Task: estimate the SevenNet-l3i5 (machine-learned potential) result for a (100)-oriented molybdenum diphosphide surface [C2/m] (film thickness 14.9 Å).
Answer: surface energy per unit area 1.4 J/m2

Task: estimate the r2SCAN+SOC result for a (001)-oriented rock-salt hafnium monocarbide surface (film thickness 9.3 Å).
Answer: electron work function 3.9 eV
As measured, HfC (Fm-3m) has a work function of 3.3 eV (approximate value).